* amorphous InGaZnO4 (cooled at 3 K/ps), O atom (bonded to 1 In, 1 Ga and 2 Zn; to 1 In, 1 Ga and 1 Zn without the defect; 2.81 Å from the defect) at interstitial H (charge -1; as a hydroxyl; nearest metals Ga at 2.4 Å, Zn at 2.6 Å, Ga at 2.6 Å, In at 2.7 Å and In at 2.9 Å): LAK on r2SCAN geometries (remark: such values missed their lab check; a learned potential made the glass; metals trap two of the electrons, and in HSE06 such forms are almost never as stable as charge +1; includes a lasting rearrangement of the glass) nuclear quadrupole coupling constant C_Q of ¹⁷O 5.63 MHz